| crystal | space group | theory | volume per atom [Å^3/atom] |
|---|---|---|---|
| Pb₆Si₃C | No. 119 | PET-OMat-S (machine-learned potential) | 28.8 |